Calculated properties

Br1 I3 Rb2 Sn1 (No. 107), fixed Cs<sub>2</sub>SnBrI<sub>3</sub> cell / r²SCAN / theoretical minimum direct band gap: 1.164 eV
Sr2CaGa2P4 (P1), +1.5% uniaxial strain along [100] / PBEsol / electron effective mass m*: 0.39 m_e
Ag1 Er1 Pb1 (No. 189) / PBEsol / E<sub>form</sub>: -0.43 eV/atom
Ga1 Ni2 Y1 (No. 194), biaxially strained by -4.5% in the (0001) plane, cell otherwise fixed / r²SCAN / ⟨d<sub>NN</sub>⟩: 2.455 angstrom / minimum first-shell coordination distance d<sub>min</sub> of Ga: 2.342 angstrom / first-shell Ga bond distance (max.): 2.342 angstrom